| Formula | Space group | Functional | Result |
|---|---|---|---|
| CsPdRu2O8 | #12 | r2SCAN | average Cs Bader charge 0.92 e; average Pd Bader charge 1.30 e; average Ru Bader charge 2.12 e; average O Bader charge -0.81 e |
| KAgHgBr5 | #15 | r2SCAN+rVV10 | intraband plasma frequency 1.36 eV; rms band velocity at the Fermi level 3.21 ×10⁵ m/s; ρ0 × λ 88.7 ×10⁻¹⁶ Ω m²; smallest intraband plasma frequency 0.47 eV; max. plasma freq. 1.91 eV; best-axis ρλ 47.7 ×10⁻¹⁶ Ω m² |
| KGd(SO4)2·H2O | #14 | r2SCAN | average Bader volume of K 20.5 Å^3; average Bader volume of Gd 14.1 Å^3; average Bader volume of H 2.0 Å^3; average Bader volume of S 3.4 Å^3; average Bader volume of O 15.8 Å^3 |
| Co5Pd | #12 | r2SCAN | nearest-neighbour Co–Co distance 2.42 Å; nearest-neighbour Pd–Pd distance 2.55 Å |